Simulation summary

| formula | space group | system | functional | computed E_gap [eV] |
|---|---|---|---|---|
| Ti3Mo2(0001) surface | R-3m | 18.3 Å thick layer | WC | 0.0 |
| Sc2PdAu(110) surface | P4/mmm | 9.4 Å thick layer | r²SCAN+SOC | 0.0 |
| TiTa8(100) surface | I4/mmm | 14.7 Å thick layer | HSE06 | 0.0 |
| CoVS3 | P21/m | (100) surface, 17.5 Å film | HSE06 | 0.0 |